Computed values

tetragonal GaN2Zn (P-4m2, tetragonal) | PET-OMAD-S (machine-learned potential) (remark: doubtful: the cell and its end members may not have kept one structure) | energy of mixing from ZnN and GaN in the F-43m structure: 22.25 meV/atom
rhombohedral ordered Si1.5Ge1.5N4 (R-3m, rhombohedral) | HSE06 hybrid DFT | formation energy: -0.54 eV per atom